At the OFR2 level, Ru₂CuAl₃ intermetallic (P4/mmm) shows a density of states within about 0.2 eV of the Fermi level of 0.339 states/eV per atom.
According to r2SCAN+rVV10+SOC, CrB-type yttrium monosilicide has a density of states within about 0.2 eV of the Fermi level of 0.475 states/eV per atom and a mean Fermi velocity of 4.670 10⁵ m/s.
According to BLYP, D022 VNi₃ (uniaxial strain ε = +0.8% along [001]) has a density of states within about 0.2 eV of the Fermi level of 0.772 states/eV per atom, a mean Fermi velocity of 2.525 10⁵ m/s, an energy relative to the unstrained cell of 0.425 meV/atom and a uniaxial stress, positive in tension of 1.388 GPa.
According to DFT-HSE06, Zr₆RuIn₂ intermetallic (P6̄2m) has a density of states within about 0.2 eV of the Fermi level of 0.912 states/eV per atom.
According to DFT-r2SCAN, SrIrRhO6 (P312) has a density of states within about 0.2 eV of the Fermi level of 0.460 states/eV per atom, a spin polarisation near the Fermi level of 78.10 %, an elastic constant C11 of 147.7 GPa, an elastic constant C12 of 197.6 GPa, an elastic constant C13 of 62.92 GPa and an elastic constant C33 of 97.09 GPa.
According to M11-L, Cu₂GeS₂Se (Imm2) ((001) plane strained biaxially by +1%) has a density of states within about 0.2 eV of the Fermi level of 0.045 states/eV per atom.
According to optB88-vdW, Zn₅Ge (zinc germanide) (C2/m) has a density of states within about 0.2 eV of the Fermi level of 0.281 states/eV per atom.
At the DFT-r2SCAN level, ScRhAu₂ intermetallic (I4/mmm) shows a density of states within about 0.2 eV of the Fermi level of 0.347 states/eV per atom, a mean Fermi velocity of 4.087 10⁵ m/s, a Drude plasma energy (mean over directions) of 3.530 eV, a Drude plasma energy (in the basal plane) of 2.922 eV, a Drude plasma energy (along c) of 4.507 eV and a resistivity times mean free path, ρλ (mean over directions) of 22.82 10⁻¹⁶ Ω m².